K2MgGeS4 (space group C2), (100) surface, 10.6 Å film by HSE06 -> mean distance to the closest neighbouring atom 2.478 Å, vertical distance between the film's topmost and bottommost nuclei 9.398 Å, minimum interatomic distance 2.139 Å
WRhPt (space group I4mm), (100) surface, 6.9 Å film by r2SCAN -> mean distance to the closest neighbouring atom 2.593 Å, vertical distance between the film's topmost and bottommost nuclei 5.638 Å, minimum interatomic distance 2.547 Å
YPtP(11-20) slab (space group P-6m2), 10.2 Å thick film by r2SCAN -> mean distance to the closest neighbouring atom 2.541 Å, vertical distance between the film's topmost and bottommost nuclei 8.465 Å, minimum interatomic distance 2.316 Å
HfPdGa2(100) slab (space group Pnma), 9.8 Å thick film by r2SCAN -> mean distance to the closest neighbouring atom 2.583 Å, vertical distance between the film's topmost and bottommost nuclei 8.876 Å, minimum interatomic distance 2.438 Å
ordered K0.5Na0.5CuTe(11-20) slab (space group P-3m1), 4.4 Å thick film by r2SCAN -> mean distance to the closest neighbouring atom 2.609 Å, vertical distance between the film's topmost and bottommost nuclei 3.416 Å, minimum interatomic distance 2.421 Å
Ti3Zn2O(001) slab (space group P4132), 5.1 Å thick film by r2SCAN -> mean distance to the closest neighbouring atom 2.154 Å, vertical distance between the film's topmost and bottommost nuclei 4.332 Å, minimum interatomic distance 1.929 Å
CsLiPbSe2, (001) film, roughly 10 angstroms thick, using the ordered phase's crystallographic axes, outermost cesium atoms replaced by thallium by PBEsol -> mean distance to the closest neighbouring atom 2.718 Å, vertical distance between the top and bottom atoms 6.077 Å, nearest-neighbour separation between a substitutional atom and the host film 3.111 Å
YbAuSb(10-10) slab (space group P63mc), 4.0 Å thick film by r2SCAN -> mean distance to the closest neighbouring atom 2.791 Å, vertical distance between the film's topmost and bottommost nuclei 3.737 Å, minimum interatomic distance 2.674 Å
ordered MgS0.2Se0.8(010) slab (space group Immm), 8.1 Å thick film by HSE06 -> mean distance to the closest neighbouring atom 2.640 Å, vertical distance between the film's topmost and bottommost nuclei 5.657 Å, minimum interatomic distance 2.520 Å
Ag3MnF7, (010) film, about 11 Å thick (on the ordered crystal's own axes), with Cu for the outermost Ag by PBEsol -> mean distance to the closest neighbouring atom 1.943 Å, vertical distance between the top and bottom atoms 9.477 Å, nearest-neighbour separation between a substitutional atom and the host film 1.915 Å
Ta4Ga2N (space group Pbam), (010) surface, 14.7 Å film by r2SCAN -> mean distance to the closest neighbouring atom 2.298 Å, vertical distance between the film's topmost and bottommost nuclei 13.46 Å, minimum interatomic distance 2.094 Å
LiSnBr3 (space group Cmc21), sheet, 2-layer by r2SCAN+rVV10 -> mean distance to the closest neighbouring atom 2.554 Å, vertical distance between the top and bottom atoms 19.30 Å, mean spacing of neighbouring layers 10.98 Å
ordered Nb2CSi0.5Ge0.5(11-20) slab (space group P-6m2), 6.4 Å thick film by r2SCAN -> mean distance to the closest neighbouring atom 2.237 Å, vertical distance between the film's topmost and bottommost nuclei 5.027 Å, minimum interatomic distance 2.063 Å
AuGeP2(110) slab (space group I-42d), 9.8 Å thick film by r2SCAN -> mean distance to the closest neighbouring atom 2.331 Å, vertical distance between the film's topmost and bottommost nuclei 8.231 Å, minimum interatomic distance 2.259 Å
PuSbTe (space group P4/nmm), (100) surface, 6.4 Å film by PBEsol -> mean distance to the closest neighbouring atom 3.037 Å, vertical distance between the film's topmost and bottommost nuclei 4.347 Å, minimum interatomic distance 2.995 Å
Mg4Co(001) slab (space group C2/c), 15.6 Å thick film by PBEsol -> mean distance to the closest neighbouring atom 2.519 Å, vertical distance between the film's topmost and bottommost nuclei 14.41 Å, minimum interatomic distance 2.257 Å
V4CrCo(110) slab (space group P4/mmm), 6.1 Å thick film by r2SCAN (remark: doubtful) -> mean distance to the closest neighbouring atom 2.469 Å, vertical distance between the film's topmost and bottommost nuclei 4.333 Å, minimum interatomic distance 2.330 Å
Sc2N, (001) film, ~7 Å thick, outermost Sc replaced by Al by PBEsol -> mean distance to the closest neighbouring atom 2.197 Å, vertical distance between the top and bottom atoms 4.602 Å, nearest-neighbour separation between a substitutional atom and the host film 2.239 Å
CsLiCd3O4(010) slab (space group Cm), 5.6 Å thick film by PBEsol -> mean distance to the closest neighbouring atom 2.134 Å, vertical distance between the film's topmost and bottommost nuclei 4.151 Å, minimum interatomic distance 1.905 Å
Bi2Sb4SeTe8 (space group Cm), sheet, 1 layer by HSE06+D3 -> mean distance to the closest neighbouring atom 2.968 Å, vertical distance between the top and bottom atoms 7.462 Å, lattice constant a 4.255 Å, cell parameter along the b axis 22.15 Å
Zr6PtPd(100) slab (space group I4/mmm), 7.0 Å thick film by r2SCAN -> mean distance to the closest neighbouring atom 2.858 Å, vertical distance between the film's topmost and bottommost nuclei 4.759 Å, minimum interatomic distance 2.746 Å
NiCuAl2(11-20) slab (space group R3m), 8.2 Å thick film by r2SCAN -> mean distance to the closest neighbouring atom 2.403 Å, vertical distance between the film's topmost and bottommost nuclei 7.009 Å, minimum interatomic distance 2.289 Å
Ti2Cu3Si(10-10) slab (space group P63/mmc), 4.2 Å thick film by PBEsol -> mean distance to the closest neighbouring atom 2.432 Å, vertical distance between the film's topmost and bottommost nuclei 2.841 Å, minimum interatomic distance 2.356 Å
MnFeHfSi2(100) slab (space group I-4m2), 3.7 Å thick film by PBEsol -> mean distance to the closest neighbouring atom 2.373 Å, vertical distance between the film's topmost and bottommost nuclei 3.157 Å, minimum interatomic distance 2.269 Å